First-principles data

AgMo3 [Pm-3m]
functional: DFT-LDA
lowest q = 0 optical phonon frequency ν_opt (minus sign if imaginary): 159.8 cm^-1

GeBi₄Te₇ [P-3m1]
functional: PBE0@PBE
calculated minimum direct band gap: 1.135 eV
measured: band gap = 0.21 eV (electrical resistivity)

Ta₂Nb₂MoC₅ [R-3m]
functional: AM05
DOS within ~0.2 eV of E_F: 0.397 states/eV per atom

AgCoO4 [Amm2]
functional: DFT (PBEsol)
formation energy: -0.14 eV atom⁻¹